Within DFT (r2SCAN), Ni6Ge2Si in P-62m is found to have an electronic density of states near the Fermi level (within about 0.2 eV) of 0.296 states/eV per atom. Within N12-SX, SrCaAg(110) surface in I4mm (10.7 Å thick layer) is found to have an electronic density of states near the Fermi level (within about 0.2 eV) of 0.699 states/eV per atom.